First-principles data

compound & case & method & remark & result \\
\hline
the reaction BH2OC(CH3)(CHC(CH3)(O))* → acac* + BH2* on Rh(211) & acac: acetylacetonate & optB88-vdW//rev-vdW-DF2 & the same calculation in rev-vdW-DF2 missed its lab check; a lower, chelated state may have been missed & reaction barrier measured from the adsorbed reactant 0.96 eV \\
reaction Ru(dmbd)(CO)3* → Ru(CH3C(CH2)C(CH2)CH2)(CO)3* + H* on Ru(10-15) precovered with 11.8 H per nm² & 1.69 nm² cell, dmbd: 2,3-dimethylbutadiene & rev-vdW-DF2 & this method missed its lab check on clean surfaces' barriers; an adsorbed state may be short-lived; it may split as it lands & reaction barrier measured from the adsorbed reactant 1.53 eV \\
SiCl$_{3}$I* → SiCl$_{3}$* + I* on the Si/Ti-terminated C54-TiSi$_{2}$(131) surface (lattice parameters a < b < c) & - & r2SCAN+rVV10//rev-vdW-DF2 & the same calculation in rev-vdW-DF2 missed its lab check; an adsorbate has partly split; it probably has a faster way to split & reaction barrier measured from the adsorbed reactant 0.07 eV \\
surface reaction MoBr$_{4}$(a) → MoBr$_{3}$(a) + Br(a) on the Si termination of tetragonal MoSi$_{2}$(112) in the presence of 6.5 preadsorbed Br atoms per nm² & periodic surface cell of 1.24 square nanometres & rev-vdW-DF2 & this method missed its lab check on clean surfaces' barriers; the surface itself rearranges; the layer has a lower arrangement that the search missed; the saddle has no imaginary mode on a rigid slab; the layer rearranges into a higher form than its reference, and a lower one may exist; getting through the layer probably has a higher barrier & reaction barrier measured from the adsorbed reactant 1.45 eV \\
dissociation of adsorbed SiH$_{3}$Cl into adsorbed SiH$_{2}$Cl and H on the I-covered, Si-terminated NbSi$_{2}$(10-12) surface (5.2 I nm⁻²) & periodic surface cell of 1.53 square nanometres & optB88-vdW//rev-vdW-DF2 & the same calculation in rev-vdW-DF2 missed its lab check on clean surfaces' barriers; the saddle has no imaginary mode on a rigid slab; the layer rearranges into a higher form than its reference, and a lower one may exist; getting through the layer probably has a higher barrier & reaction barrier measured from the adsorbed reactant 0.30 eV; E$_{TS}$ − E(separately adsorbed products) 0.72 eV; apparent activation energy relative to the gas-phase reactant -0.26 eV \\
surface reaction SiI$_{2}$CH$_{3}$(a) → SiICH$_{3}$(a) + I(a) on the Si termination of HfSi(210) (unit cell axes b < c < a) & - & r2SCAN+rVV10//rev-vdW-DF2 & the same calculation in rev-vdW-DF2 missed its lab check & reaction barrier measured from the adsorbed reactant 0.06 eV \\
reaction RuF* → Ru* + F* on Ru/Si-terminated CsCl-type RuSi(110) precovered with 14.4 Ru per nm² & periodic surface cell of 0.97 square nanometres & optB88-vdW//rev-vdW-DF2 & the same calculation in rev-vdW-DF2 missed its lab check on clean surfaces' barriers; the surface itself rearranges; the program warned about an electronic state & reaction barrier measured from the adsorbed reactant 0.70 eV; E$_{TS}$ − E(separately adsorbed products) 0.77 eV; difference in gas-referenced transition-state energy between the covered and clean surfaces (covered − clean) -1.94 eV \\
the reaction CHCHCCHC* → CHCHCCC* + H* on Al/Cu-terminated η2-CuAl(001) (axes b < c < a) & - & RPBE//rev-vdW-DF2 & - & reaction barrier measured from the adsorbed reactant 1.55 eV \\